Tl$_{2}$S$_{2}$Te [Cmc2$_{1}$, No. 36], (110) slab, 17.8 Å thick layer by LDA (remark: doubtful: it includes the strain energy of another functional's geometry) => specific surface energy 0.38 J m-2
Ga$_{2}$Cu$_{3}$NiHf$_{2}$ [P3m1, No. 156], neutral copper-on-gallium antisite defect (next to 6 Cu), 32-atom supercell by r2SCAN => mean outward displacement of first-shell atoms from the defect site -0.020 angstrom, largest displacement magnitude among host-lattice atoms 0.036 angstrom
In$_{4}$P$_{3}$As [I2$_{1}$2$_{1}$2$_{1}$, No. 24] by GFN1-xTB (tight binding) => G$_{H}$ 22.62 GPa, aggregate Young's modulus Y (VRH) 60.65 GPa, Poisson's ratio from the Hill-averaged bulk and shear moduli 0.341, theoretical Vickers hardness (H$_{v}$, empirical model) 3.416 GPa
Ta3Nb2N5 [P-6m2], neutral N vacancy (next to 6 Nb), 40-atom cell by r2SCAN => average DOS within approximately ±0.4 eV of the Fermi level 0.185 states/eV per atom
TlNaFr$_{2}$F$_{6}$ [Fm$\bar{3}$m, No. 225] by HSE06 => calculated maximum gap around the Fermi energy 5.506 eV, calculated E$_{LUMO}$ − E$_{HOMO}$ 5.506 eV
V$_{2}$SiN$_{2}$S$_{2}$ [P$\bar{6}$m2, No. 187], neutral silicon-on-sulfur antisite defect, pure-element reservoirs, 28-atom supercell by PBEsol (remark: doubtful) => defect formation energy 2.99 eV
Ni$_{5}$Fe [Pmmm, No. 47], (110) slab, 8.0 Å thick layer by PBEsol => average DOS within approximately ±0.2 eV of the Fermi level 1.248 states/eV per atom, near-E$_{F}$ spin polarization -77.43 %, highest spin magnetic moment among all atomic sites 2.864 Bohr magnetons
ScPdIn2 [C2/m], (110) surface, 9.0 Å film by HSE12 => calculated E$_{gap}$ 0.00 eV
Ba2YS3, (10-10) film, about 14 Å thick (on the ordered crystal's own axes), with Ca for the outermost Ba by HSE06 => WF 3.37 eV
MgCs$_{2}$Cl$_{4}$ [I4/mmm, No. 139], (100) slab, 10.1 Å thick layer by MS-PBEl => electron affinity χ 0.97 eV
Ti2Ir [I4/mmm] by PBEsol => K$_{0}$ 197 GPa
SnTe$_{2}$ [P$\bar{3}$m1, No. 164], (10$\bar{1}$0) slab, 11.1 Å thick layer by PBEsol => mean nearest-neighbour distance 2.896 angstrom, film thickness measured between the outermost atomic centers 9.614 angstrom, minimum nearest-neighbour distance 2.854 angstrom